Simulation summary

O4VY (#141); SCAN+rVV10; formation energy per atom -3.40 eV/atom
La5Ta2O12 (C2/m); r2SCAN+D3(BJ)-ATM; formation energy per atom -3.59 eV/atom
Hf2N4TiZr (#10); DFT (PBEsol); formation energy per atom -1.87 eV/atom
AsAuCa2 (#225); vdW-DF; formation energy per atom -1.10 eV/atom
Li5AlO4 (P2/m); DFT (PBEsol); formation energy per atom -2.19 eV/atom
AlAsIn4P4 (#44); HSE06 hybrid DFT; formation energy per atom -0.40 eV/atom
Bi2GeSnTe5 (#160); SCAN+rVV10; formation energy per atom -0.12 eV/atom
AgAlO4Si (#82); DFT (PBEsol); formation energy per atom -2.30 eV/atom
Ba2Ag5BiSe5S (Cm); HSE06 hybrid DFT (remark: doubtful: it includes the strain energy of another functional's geometry); formation energy per atom -0.84 eV/atom
Ac2SH4 (R-3m); DFT (PBEsol); formation energy per atom -1.06 eV/atom
InScZr4 (#65); PET-MAD-S 1.6 (machine-learned potential); formation energy per atom -0.19 eV/atom
Ir7NiTa4 (#12); HSE06 hybrid DFT; formation energy per atom -0.75 eV/atom
Al3Ga2P3Sb2 (#44); r2SCAN meta-GGA; formation energy per atom -0.43 eV/atom
Co4Nb2W3 (#164); DFT (PBEsol) (remark: doubtful: this method may have relaxed the cell to another structure than the given one); formation energy per atom 0.14 eV/atom
Pd2W (#139); DFT (PBEsol); formation energy per atom 0.04 eV/atom
Pb2SeTe (#187); DFT-LDA; formation energy per atom -0.29 eV/atom
As2Ba3Cd3H3Sb (#146); r2SCAN meta-GGA; formation energy per atom -0.79 eV/atom
As2ScY (#166); PET-OMAD-S (machine-learned potential); formation energy per atom -1.49 eV/atom
Ta5Fe (Cmmm); MACE-MPA-0 (machine-learned potential); formation energy per atom 0.01 eV/atom
C4Sn3Ti (#160); DFT (PBEsol); formation energy per atom 0.57 eV/atom
GaNV2Zr (#63); DFT (PBEsol); formation energy per atom -0.83 eV/atom
Zn6Se2Te3S (P1); r2SCAN meta-GGA; formation energy per atom -0.70 eV/atom
AgK3O2 (#72); HSE06 hybrid DFT; formation energy per atom -0.88 eV/atom
Pb5S2SnTe4 (#8); PET-OMAD-S (machine-learned potential); formation energy per atom -0.39 eV/atom